r2SCAN gives SrMg2PtAu (I4mm) (remark: metallic, and in good metals electrons carry most of the heat) a K/G of 2.72, a speed of longitudinal sound waves of 3.54 km s⁻¹, a S-wave velocity VS of 1.76 km s⁻¹, a Debye sound velocity vD of 1.97 km s⁻¹, a Debye temperature TD of 208 K and a κL,min of 0.49 W/m-K.
r2SCAN predicts that MgScGaO4 (Imma) has a K/G of 1.91, a speed of longitudinal sound waves of 8.33 km s⁻¹, a S-wave velocity VS of 4.62 km s⁻¹, a Debye sound velocity vD of 5.15 km s⁻¹, a Debye temperature TD of 692 K and a κL,min of 2.0 W/m-K.
r2SCAN gives TiSbTe (Immm) (remark: metallic, and in good metals electrons carry most of the heat) a K/G of 1.46, a speed of longitudinal sound waves of 4.60 km s⁻¹, a S-wave velocity VS of 2.75 km s⁻¹, a Debye sound velocity vD of 3.04 km s⁻¹, a Debye temperature TD of 317 K and a κL,min of 0.69 W/m-K.
r2SCAN+U gives VO2 (Pca21) a K/G of 2.25, a speed of longitudinal sound waves of 8.90 km s⁻¹, a S-wave velocity VS of 4.70 km s⁻¹, a Debye sound velocity vD of 5.26 km s⁻¹, a Debye temperature TD of 732 K and a κL,min of 2.2 W/m-K. In experiments on VO2 (P21/c), the Debye temperature is 750 K.